Computed values

Q: What does DFT (r2SCAN) give for iodine trapped by the nickel vacancy in nickel monosilicide [Pnma] (I coordination: 5 Ni + 4 Si, one Si atom shifted from Si site to Ni site)?
A: The smallest ħω of the three localized I modes in a rigid host lattice is 19 meV, the I LVM energy (middle of 3 modes, fixed host) is 21 meV and the highest vibrational mode energy ħω of I (host atoms fixed) is 22 meV.